r²SCAN+rVV10 run on TaB(101) with a TiN(001) overlayer finished: W_sep = 2.11 J/m^2, interfacial work of adhesion (bounded above by 2γ of the metal) = 2.11 J/m^2, contact angle = 79 deg, interface spacing = 2.06 Å
r²SCAN+rVV10 run on Co(100) (Fm3̄m) on LiB₃O₅(100) (Pna2₁) (remark: this method failed a lab check: work of separation) finished: W_sep = 0.63 J/m^2